Compound & Symmetry & Functional & Remark & Energy of mixing from Sc2O3 and Ga2O3 in the R-3 structure [meV/atom] \\
\hline
ScGa3O6 & R3 & HSE03 & doubtful: it includes the strain energy of another functional's geometry & 36.56 \\